Calculated properties

Crystal; System; Functional; Shortest nonbonded distance from adsorbate H to surface Ru [Å]; Largest change in Co-Co bond length on adsorption [Å]; Largest change in Co-C bond length on adsorption [Å]
dicobalt hexacarbonyl tert-butylacetylene adsorbed on Ru(0001), with a full layer of H in fcc hollows; molecularly adsorbed at 0.63 per nm²; r2SCAN+rVV10; 2.92; 0.016; -0.012